Simulation summary

1. intermetallic ZrTiAl(21-30) slab in No. 194: DFT-r2SCAN surface energy 1.9 J/m2
2. TiGeSi(021) slab in No. 63: DFT-r2SCAN surface energy 1.1 J/m2
3. intermetallic Zr4CoPd(310) slab in No. 97: DFT-r2SCAN surface energy 1.7 J/m2
4. indium vanadate-III(112) slab: r2SCAN+rVV10 surface energy 1.0 J/m2
5. Cs2Sb3Te6 in C2/m, (11-2) surface: r2SCAN+rVV10 surface energy 0.3 J/m2
6. intermetallic Ni3Pt7(11-1) slab in No. 12: DFT-r2SCAN surface energy 2.0 J/m2
7. K6MgO4 in P63mc, (21-30) surface: DFT-r2SCAN surface energy 0.4 J/m2
8. Ca3Pd4As4 in Immm, (114) surface: DFT-r2SCAN surface energy 0.8 J/m2
9. Nb5N6 (niobium nitride) in No. 193, (11-20) slab: DFT-r2SCAN surface energy 2.2 J/m2
10. Mg2SiO4 in Fd-3m, (110) surface: DFT-r2SCAN surface energy 1.9 J/m2
11. AsS2 in C2/m, (31-2) surface: r2SCAN+rVV10 (remark: perhaps lowered by a distortion) surface energy 0.2 J/m2
12. Tl2MnCl4 (thallium manganese chloride) in No. 139, (211) slab: r2SCAN+rVV10 surface energy 0.3 J/m2
13. CaZr4S8 (calcium zirconium sulfide) in No. 166, (01-15) slab: r2SCAN+rVV10 surface energy 0.6 J/m2
14. NaAlTi3O8 (sodium aluminum titanium oxide) in No. 8, (001) slab: DFT-r2SCAN surface energy 0.8 J/m2
15. Th3Ni3Sb4 (thorium nickel antimonide) in No. 220, (321) slab, without spin polarization: r2SCAN+rVV10 (remark: may be polar) surface energy 1.6 J/m2
16. Ag16Cu8MoP7Se32(001) slab in No. 1: DFT-r2SCAN surface energy 0.3 J/m2
17. Nb3N (niobium nitride) in No. 62, (100) slab: DFT-r2SCAN surface energy 2.4 J/m2
18. BaGe2P2(100) slab in No. 105: DFT-r2SCAN surface energy 0.7 J/m2
19. Ca2InTaO6 (calcium indium tantalum oxide) in No. 14, (111) slab: DFT-r2SCAN surface energy 1.4 J/m2
20. Bi3Nb12ReO36 (bismuth niobium rhenium oxide) in No. 1, (100) slab: DFT-r2SCAN (remark: may be polar) surface energy 0.7 J/m2
21. Zr15ReO32 (zirconium rhenium oxide) in No. 1, (012) slab: DFT-r2SCAN surface energy 1.2 J/m2
22. GdMn3V4O12 (gadolinium manganese vanadium oxide) in No. 204, (321) slab: r2SCAN+rVV10 surface energy 1.7 J/m2
23. Heusler Co2FeGe(110) slab: r2SCAN+rVV10 surface energy 2.3 J/m2
24. intermetallic WMo8(332) slab in No. 139: DFT-r2SCAN surface energy 3.2 J/m2